At the PET-MAD-S 1.6 (machine-learned potential) level, MAX-phase Ta2GaC shows an average volume per atom of 14.1 Å³ per atom.
According to PBEsol, W2MoS9 [#65] (under 1 GPa) has an average volume per atom of 26.9 Å³ per atom.
According to r2SCAN, VCoSi [Pnma] (+3% biaxial strain in the (001) plane) (remark: doubtful: the average over energy may be far from the value at the Fermi level itself, and can even change the other way) has a DOS within ~0.4 eV of E_F of 0.664 states/eV per atom.
According to PBE, Li2OsFeN6 [#148] (under 4 GPa) has a magnetic moment of 0.00 Bohr magnetons per atom.
At the GW (G0W0@PBEsol) level, ZrPtS4 [P2/m] shows a calculated E_g (direct) of 1.313 eV.
According to MEAM (force field), Co2Pd [#164] (+0.75% strain applied along the [0001] axis) has an E_strain of 0.644 meV atom⁻¹ and a uniaxial normal stress (compression negative) of 2.228 GPa.
According to r2SCAN, HfZrTi2N4 [#65] has a longest Zr bond length in the first coordination shell of 2.238 angstrom.
At the PBEsol level, SnSi6C7 [#160] (+1.2% strain applied along the [0001] axis) shows an average volume per atom of 11.2 Å³ per atom.